Simulation summary

Crystal  Symmetry  Theory  Permittivity at 633 nm (ε1)  Permittivity at 633 nm (ε2)
Ca7Ag2Au2  Imm2  r2SCAN meta-GGA  -12  8.2